1. InGaZnO4 (amorphous, low density, 4.75 g/cm³), O atom (bonded to 2 Ga and 1 Zn at 1.87 to 1.91 Å), no defects, quench #5: LAK on r2SCAN geometries (remark: such values missed their lab check; a learned potential made the glass) quadrupole coupling C_Q of ¹⁷O 5.43 MHz